Simulation summary

DFT-HSE06 run on near-interface oxygen interstitial in SiO2/4H-SiC(1-100), 5.5 Å from interface 2 inside 4H-SiC, 1 C + 1 Si bonds in charge state 0, 4 Si bonds in charge state -2 (remark: one site in one model; one charge is only metastable; this method missed its lab check) finished: 0/-1 CTL referenced to the 4H-SiC VBM = 3.48 eV, EC − ε(0/-1) of 4H-SiC = -0.34 eV, 0/-1 CTL referenced to the VBM of amorphous SiO2 = 5.97 eV, E_CBM(a-SiO2) − ε(0/-1) = 1.51 eV